r2SCAN predicts that an O atom (bonded to 2 In and 1 Ga; 2.79 Å from the defect) at an O vacancy (charge 0; the missing O was bonded to 3 In and 1 Zn; nearest metals In at 1.8 Å, In at 2.1 Å, Zn at 2.4 Å, In at 2.4 Å and Ga at 2.9 Å) in amorphous In-Ga-Zn oxide (In:Ga:Zn = 3:1:1) (remark: not checked against measurements; a learned potential made the glass; with the core hole its sign may differ) has an initial-state O 1s binding-energy shift (relative to its element's mean in the defect-free film) of 0.29 eV and an initial-state O 1s binding-energy shift (relative to the same atom without the defect) of 0.41 eV.

r2SCAN+rVV10 predicts that the reaction Ga(PMe3)* + PMe3(g) → Ga(PMe3)2* at the added Ga atom (originally bonded to 6 F) on GaF3(01-12) with an extra GaF3 formula unit (surface unit cell of 2.01 nm²) (remark: not checked against measurements; a state may be metastable) has a reaction energy of the ligand's uptake of -1.57 eV.

transition-state theory on r2SCAN+rVV10 predicts that a lone Al adatom on biaxially stretched graphene (3% tensile strain) (remark: this method missed its lab check on barriers) has a rate per path of hopping in the easiest direction (25 °C) of 3.9e+10 s⁻¹ and a rate per path of hopping in the easiest direction (100 °C) of 8.6e+10 s⁻¹.

HSE06 predicts that the Mg–Ga complex (Mg_Si–Ga_Si) in alpha-quartz silica (charge 0, spin 1/2, about C1 symmetry, nucleus: Ga with 4 O at 1.74 to 2.21 Å, part of the defect, 3.55 Å from the atom with the most spin) (remark: the isotropic part lacks core polarization) has an isotropic ⁶⁹Ga hyperfine coupling a of -0.47 MHz and an axial ⁶⁹Ga hyperfine coupling b (A∥ = a + 2b) of 0.33 MHz.

r2SCAN predicts that an O atom (bonded to 1 Ga and 3 Zn; 3.78 Å from the defect) at an O vacancy holding one H (charge -1; as H on metal; the missing O was bonded to 1 Ga and 3 Zn; nearest metals Ga at 1.6 Å, Zn at 1.8 Å, Zn at 2.1 Å, Zn at 2.7 Å and Ga at 3.2 Å) in amorphous Ga-Zn oxide (Ga:Zn = 1:5) (remark: not checked against measurements; a learned potential made the glass; metals trap two of the electrons, and in HSE06 such forms are almost never as stable as charge +1; without the cell's charged background, about 0.2 eV higher per unit of positive charge; with the core hole its sign may differ) has an initial-state O 1s binding-energy shift (relative to its element's mean in the defect-free film) of 0.07 eV and an initial-state O 1s binding-energy shift (relative to the same atom without the defect) of -0.44 eV.

ωB97M-V//ωB97X-D3(BJ) gives gaseous Fe(dmbd)(CO)3 (name: tricarbonyl(2,3-dimethylbutadiene)iron) (remark: not checked against measurements; the double hybrid and the other functionals disagree) a vertical ionization energy of 7.78 eV, an adiabatic ionization energy of 7.06 eV, an adiabatic electron affinity (the anion is rearranged) of 0.49 eV and an anion vertical detachment energy (the anion is rearranged) of 2.26 eV.

r2SCAN+rVV10 gives the reaction SnH3* → SnH2* + H* (decomposition of an adsorbed fragment; the group's H moves to a surface Ge atom that is bonded to its site, and its Sn atom bonds to a surface Ge atom that is bonded to its site) at neighbouring atoms of two dimers in one row (Ge-SnH3 and Ge-H) on otherwise clean Ge(001)-2×1 (2.56 nm² cell) (remark: not checked against measurements) a reaction energy (to the product, at the best site found) of -0.68 eV.

HSE06 on r2SCAN+rVV10 geometries gives Mg,Mo-codoped polar orthorhombic HfO2 (Pca2₁) with 3.12% Mg and 3.12% Mo on the cation sites (zero external stress, single Hf30MgMoO64 SQS cell, lowest-lying free (unconstrained) switching path found, 32-f.u. cell) (remark: not checked against measurements) a switching barrier of 43.4 meV per formula unit.

HSE06 ΔSCF on r2SCAN+rVV10 geometries gives a C atom (in C2H6Al; bonded to 3 H and Al; C-Al 1.97 Å) of the adsorbed product of the step O-H* + AlMe3 → O-AlMe2* + CH4 on hydroxylated bixbyite Y2O3(111) surface with 3.1 bridging OH groups per nm² (adsorbate coverage of 0.52 per nm²) (remark: not checked against measurements; the product may have lower forms) a core-level C 1s binding-energy shift (relative to C bonded to 3 H and Al in gaseous AlMe3) of -2.49 eV.

optB86b-vdW on r2SCAN geometries predicts that Rh solute in tungsten carbide (WC) in No. 187 (chemical potentials bounded by the elemental phases or spontaneous vacancy formation, competing compounds not considered) (remark: the same calculation in r2SCAN missed its lab check; this route is in doubt) has an equilibrium activation energy of diffusion by C vacancies, from its most stable site (W-rich) of 9.41 eV and an equilibrium activation energy of diffusion by C vacancies, from its most stable site (C-rich) of 10.89 eV.

r2SCAN+rVV10 predicts that AlN(0001), with NH2 on three in four of the top Al atoms and NH3 on the rest, after adsorbing 2.0 HF per nm² (1.00 nm² cell) (remark: from a provisional projection; the polar slab has an unscreened field) has a mean F-Al ICOHP (added F bonded to 1 Al) of -7.01 eV and a mean F-Al bond order ICOBI (added F bonded to 1 Al) of 0.53.

r2SCAN gives an In atom (bonded to 6 O; 3.93 Å from the defect) at an O vacancy with one H 2.3 Å away (charge -1; as H on metal; the missing O was bonded to 1 In and 3 Zn; the metals nearest to the vacant site are In at 1.5 Å, Zn at 1.7 Å, Zn at 1.9 Å, Zn at 2.4 Å and Zn at 3.4 Å) in amorphous ternary oxide containing indium and zinc in a mole ratio of 1 to 1 (remark: not checked against measurements; a learned potential made the glass; it may ionize in a larger cell; metals trap two of the electrons, and in HSE06 such forms are almost never as stable as charge +1; without the cell's charged background, about 0.2 eV higher per unit of positive charge; with the core hole its sign may differ) an initial-state In 1s binding-energy shift (relative to its element's mean in the defect-free film) of 0.09 eV and an initial-state In 1s binding-energy shift (relative to the same atom without the defect) of -0.01 eV.